crystal	symmetry	system	functional	remark	result
isolated neutral Os–Pt atom pair	-	lowest electronic state found, unrestricted calculation	scalar-relativistic r²SCAN	-	number of spin-up minus spin-down electrons with the atoms 0.45 Å apart 0.00; number of spin-up minus spin-down electrons with the atoms 0.5 Å apart 2; number of spin-up minus spin-down electrons with the atoms 0.6 Å apart 2; number of spin-up minus spin-down electrons with the atoms 0.7 Å apart 4; number of spin-up minus spin-down electrons with the atoms 0.8 Å apart 4; number of spin-up minus spin-down electrons with the atoms 0.9 Å apart 4
ordered In0.125Al0.875N	Cm, monoclinic	Gd_{Al} defect, chemically ordered alloy, 2a site, 4 N neighbors, mean bond length 1.91 Å	DFT-r2SCAN	-	gadolinium Bader net charge at a total defect charge of 0 1.87 e
thermal ALD of CoSi2 on Si-terminated CoSi2(111) from Co(EtCp)2, then SiH4, then H2	-	doses: 10 Pa for 2 s then 100 Pa for 10 s then 100 Pa for 10 s, with 5 s purges	a mean-field microkinetic model on RPBE//rev-vdW-DF2 (worse than guessing on published processes)	this model missed its lab check; growth from the precursor alone may be false; the model has no sink for the precursor's carbon, so any that stays limits growth; no growth of CoSi2; that may be false, as this functional puts deposition too far uphill; not yet steady	net number of Co atoms deposited per unit area per cycle at 100 °C 0.00 atoms/nm²; net number of Si atoms deposited per unit area per cycle at 100 °C 0.00 atoms/nm²
tantalum disilicide	P6_222, hexagonal	solute Au atoms, chemical potentials bounded by the elemental phases or spontaneous vacancy formation, competing compounds not considered	DFT-r2SCAN	this method missed its lab check; this route is in doubt	equilibrium activation energy Q for diffusion via Ta vacancies in the Ta-rich limit, measured from its lowest-energy site 11.80 eV; activation energy for Ta-vacancy-mediated diffusion at equilibrium under Si-rich conditions, referenced to the most stable site 8.35 eV
PH* dissociation into H* + P* over Si-terminated PtSi(011) (axis order b < a < c)	-	-	optB88-vdW//rev-vdW-DF2	the same calculation in rev-vdW-DF2 missed its lab check	barrier height from the adsorbed reactant to the transition state 0.61 eV
C2H2 on the Si-terminated (110) surface of Mo3Si	-	-	r²SCAN+rVV10//rev-vdW-DF2	the same calculation in rev-vdW-DF2 missed its lab check	adsorption energy, with more negative values meaning stronger binding -2.41 eV; formation energy relative to CH4(g) and H2(g) 2.50 eV
reaction [TaCl2(OH)3(H2O)](aq) ⇌ [TaCl2(OH)4]⁻(aq) + H⁺(aq)	-	-	r²SCAN-D4/SMD//B3LYP-D4 with no outer waters and a literature proton hydration energy	the same calculation in ωB97M-V/SMD missed its lab check; the method's mean absolute error on like measurements is 4.0 log units	pKa (25 °C) 0.3
SiBr2 adsorbed on Si-terminated Mo5Si3(110)	-	-	detailed balance with unit sticking on optB88-vdW//rev-vdW-DF2	the same calculation in rev-vdW-DF2 missed its lab check on binding energies	log10 of the desorption rate constant in s⁻¹ at 200 °C -10.0; log10 of the desorption rate constant in s⁻¹ at 300 °C -5.3; log10 of the desorption rate constant in s⁻¹ at 400 °C -2.0
adsorbed BHCl2 on Co(0001)	-	-	detailed balance with unit sticking on rev-vdW-DF2	this method missed its lab check on binding energies	log10 of the desorption rate constant in s⁻¹ at 200 °C -0.4; log10 of the desorption rate constant in s⁻¹ at 300 °C 2.5; log10 of the desorption rate constant in s⁻¹ at 400 °C 4.6
B-substituted wurtzite AlN (16.7% cation-site substitution)	-	biaxially strained (+3%) (0001) film, single Al40B8N48 SQS, coherent polarization reversal through the layered hexagonal phase	r²SCAN+rVV10	this method missed its lab check; real films switch at far lower fields	intrinsic coercive field for forward switching, from the steepest slope of the energy path 29.8 MV/cm; ideal coercive field from the steepest point of the switching energy profile, backward 27.6 MV/cm
clean AlN(10-10)	-	Cl atom (bonded to Si, and to Al of the surface; one of 2 alike) of intact adsorbed SiH2Cl2, areal coverage of 1.08 per square nanometer	PBEsol ΔSCF on r²SCAN+rVV10 geometries	its lab check passed, but had no case like this; at best metastable, as a reacted form is lower	binding energy Eb of the chlorine 2p3/2 level with respect to the vacuum level of the surface without adsorbates (calibrated to one measured line) 206.37 eV
InGaZnO4 (amorphous)	-	O atom (bonded to 1 In, 1 Ga and 1 Zn; 3.40 Å from the defect) at an O vacancy (charge 0; the missing O was bonded to 1 In, 1 Ga and 2 Zn; nearest metals In at 1.7 Å, Zn at 1.9 Å, Zn at 2.1 Å, Ga at 2.6 Å and In at 3.3 Å)	DFT-r2SCAN	not checked against measurements; a learned potential made the glass; with the core hole its sign may differ	initial-state O 1s core-level binding energy shift relative to the O average in the defect-free film -0.46 eV; ΔEB(O 1s, initial state) with respect to the same site in the defect-free cell -0.18 eV
amorphous In-Zn-O with In:Zn = 2:1	-	In atom (neighbours O at 2.08, 2.10, 2.10, 2.14 and 2.33 Å; nearest metal Zn at 3.13 Å; 2.52 Å from the defect) at an O vacancy (charge +1; the missing O was bonded to 4 In; nearest metals In at 1.7 Å, In at 2.4 Å, In at 2.5 Å, In at 2.8 Å and Zn at 3.6 Å)	DFT-r2SCAN	a learned potential made the glass; it may ionize in a larger cell; this form is never the stable one in HSE06	s-like net spin within the atom's PAW radius 0.002 electrons; on-site p spin magnetisation within the PAW radius 0.000 electrons; d spin density integrated over the atom's PAW sphere 0.001 electrons
alpha-quartz silicon dioxide	-	Se_{O} defect	DFT-r2SCAN	-	selenium Bader net charge at a total defect charge of +2 -0.16 e; selenium Bader net charge at a total defect charge of +1 -0.69 e; selenium Bader net charge at a total defect charge of 0 -1.35 e; selenium Bader net charge at a total defect charge of -2 -1.35 e
zinc-blende GaP	F-43m	As on Ga's site	DD-RSH-CAM	-	distance between As and its nearest neighbor P in the -1 charge state 2.39 Å; off-center displacement of As (charge state -1) 0.82 Å
clean Mo(110) surface	-	Cl atom (bonded to 3 Mo of the surface) of reacted ClF3 (split into Cl (on Mo) and 3 × F (on Mo)), areal coverage of 0.89 per square nanometer	RPBE ΔSCF on r²SCAN+rVV10 geometries	its lab check passed, but had no case like this; other products may be lower	BE(Cl 2p3/2) relative to the Fermi edge with single-line experimental calibration 199.43 eV
wurtzite-structure Zn0.67Mg0.33O with 4.17% cation-site occupancy by yttrium and 2.08% charge-compensating metal-site vacancies	-	σ = 0, Zn29Mg16Y2O48 SQS (one configuration), homogeneous P reversal, wurtzite → h-BN-like → inverted wurtzite	DFT-PBEsol	not checked against measurements	transition-state energy for polarization switching, relative to the initial polar state 36.0 meV per formula unit; energy difference between the reversed and initial states at fixed dopant positions 0.8 meV per formula unit
an adlayer of atomic Sc on Al/Sc-terminated Al3Sc(111)	-	1.16 nm² cell	RPBE//rev-vdW-DF2	not checked against measurements; at best metastable in rev-vdW-DF2; lies above a mixture of thinner and denser layers in rev-vdW-DF2; the program warned about an electronic state	integral formation energy per adsorbate at 12.1 nm⁻², Sc(s) reference 0.23 eV
one N2 molecule on free-standing monolayer 1H-MoS2 with one Mo vacancy	-	physisorbed configuration	r²SCAN+rVV10	-	distance between the center of mass and the sheet midplane 4.83 Å; lateral COM distance from the defect centre 0.18 Å; acute angle between the molecule's axis and the sheet's normal 84 degrees; Bader charge q of the molecule -0.01 e; minimum distance between N of the molecule and S of the sheet 3.60 Å; N-N bond length in the molecule 1.099 Å
isolated neutral Pd–Os atom pair	-	energies in the center-of-mass system, collision at zero impact parameter, lowest state found	scalar-relativistic PBE0	not checked against measurements; lacks spin-orbit coupling, which matters here	closest-approach distance at 1 eV 1.887 Å; closest-approach distance at 3 eV 1.806 Å; closest-approach distance at 10 eV 1.639 Å; closest-approach distance at 30 eV 1.430 Å; closest-approach distance at 100 eV 1.183 Å
otherwise H-covered Si(001)-(2×1) with SB steps (rebonded)	-	reaction NH3(g) → NH2* + H* (dissociative adsorption) at two neighbouring rebonded atoms at a step's foot (bare Si and bare Si), slab model with a 4.73 nm² lateral cell	r²SCAN+rVV10	-	d(N–Si) at the TS (bond formed) 1.85 Å; d(H–Si) at the TS (bond formed) 1.86 Å; d(N–H) at the TS (bond cleaved) 1.38 Å; lower bound on ν‡ (imaginary mode, absolute value) 1273 cm-1
polar o-Hf0.5Zr0.5O2 with 6.25% of the cations replaced by Sr and 3.12% of the O sites left vacant as compensation	-	mechanically free, single Hf15Zr15Sr2O62 SQS, monodomain, long axis as 1, polarization as 3, sign of P taken from the fluorite reference	DFT-PBEsol	not checked against measurements	piezoelectric stress coefficient e33 -1.36 C/m2; piezoelectric stress coefficient e31 -1.15 C/m2; piezoelectric stress coefficient e32 -1.73 C/m2; piezoelectric stress coefficient e15 -0.27 C/m2; piezoelectric stress coefficient e24 0.57 C/m2
freestanding corundum-type Al2O3 (α phase, R-3c) nanosheet with (01-12) faces and a thickness of 8 cation layers	-	top and bottom surfaces each with 1 NH3 added per 24 Å², Miller indices of the 4.8 × 4.8 × 13.0 Å cell	r²SCAN+rVV10	the same calculation in HSE06 missed its lab check; sensitive to the arrangement of H; the k-mesh can miss a band edge	bulk-referenced ionization potential (average of the two surfaces) 4.74 eV
unterminated Ru(0001) versus AlN(0001) bearing three NH2 and one NH3 per four top-layer Al atoms (one on each atom)	-	initial uptake of tricarbonyl(trimethylenemethane)ruthenium after the inhibitor trimethoxy(propyl)silane (100 Pa; a full layer wherever it stays), precursor partial pressure 10 Pa	transition-state theory on rev-vdW-DF2//r²SCAN+rVV10 (no better than guessing on published processes)	this method missed its lab check on sticking probabilities; first steps on ideal surfaces, not a film's selectivity; this approach missed its lab check on selectivity; uptake on AlN may be too low; uptake on Ru(0001) may be too high	orders of magnitude by which uptake on Ru(0001) is faster than on AlN at 150 °C 10.6; orders of magnitude by which uptake on Ru(0001) is faster than on AlN at 250 °C 8.3; orders of magnitude by which uptake on Ru(0001) is faster than on AlN at 350 °C 6.8
gas-phase reaction GeH3 → GeH2 + H	-	-	a collision-limit estimate on ωB97M(2)//PBE0-D3(BJ)	not checked against measurements	upper bound on log10(k∞/s⁻¹) at 200 °C -10.7; upper bound on log10(k∞/s⁻¹) at 300 °C -6.0; upper bound on log10(k∞/s⁻¹) at 400 °C -2.7
elementary step N2O* → N2* + O* on EtCp-covered Ru(0001) (1.9 EtCp nm⁻²)	-	slab area 1.59 × 10⁻¹⁴ cm² per cell	optB88-vdW//rev-vdW-DF2	the same calculation in rev-vdW-DF2 missed its lab check on clean surfaces' barriers; the barrier may be too high, as the path starts above the reactants' lowest state; the saddle has no imaginary mode on a rigid slab; the saddle is mainly another motion than the bond's breaking; the clean surface's value is doubtful; the clean surface's cell may differ in width	transition-state energy relative to that on the clean surface, both referenced to the gas phase 0.10 eV
CN adsorbed on Si-terminated ZrSi2(021) (axes c < a < b)	-	-	rev-vdW-DF2	-	q_Bader(ads) -1.08 e; ΔΦ_ads at an area of 0.92 nm² per adsorbate 0.22 eV; highest harmonic vibrational frequency of the adsorbate 1952 cm-1
a free-standing (100) film of 6 cation layers cut from monoclinic (P21/c) Hf0.5Zr0.5O2	-	Hf and Zr in alternate planes, with 2 × (O replaced by NH) on each face per 27 Å² cell	PBEsol on r²SCAN+rVV10 geometries	not checked against measurements; sensitive to the arrangement of H	magnitude of the vacuum potential step across the slab 0.00 eV
monoclinic ZrO2 of space group P21/c doped with Gd at a 6.25% cation-site fraction and F at a 3.12% anion-site fraction	-	0 GPa, Zr30Gd2O62F2 quasirandom supercell, single configuration	r²SCAN+rVV10	-	density 5.957 g cm⁻³; effective polar-mode frequency 342 cm-1
Ni at the Σ5 (210)[001] symmetric tilt grain boundary in fcc Rh	-	on Rh sites, solute coverage 6.19 atoms/nm²	r²SCAN + Landauer transport	this method missed its lab check on pure metals' clean boundaries; the solute changed the boundary's structure; what a magnetic solute adds depends strongly on the functional; the functionals differ on the solute's moment; may not be converged	spin-up areal resistance 0.922 fΩ m²; AR_↓ 0.865 fΩ m²
ordered Ga0.125Al0.875N	Cm, monoclinic	Ta_{Al} defect, ordered-alloy cell, site 4b, N coordination number 4, mean interatomic distance to these N atoms 1.89 Å	DFT-r2SCAN	-	distance between Ta and its nearest neighbor N in the +1 charge state 1.96 Å; off-center displacement of Ta (charge state +1) 0.16 Å; distance between Ta and its nearest neighbor N in the 0 charge state 2.05 Å; off-center displacement of Ta (charge state 0) 0.30 Å
the gas-phase ion-pair formation e⁻ + AsOCl3 → AsOCl2⁺ + Cl⁻ + e⁻	-	-	r²SCAN-D4//ωB97X-D3(BJ)	not checked against measurements	thermochemical onset at 0 K 8.84 eV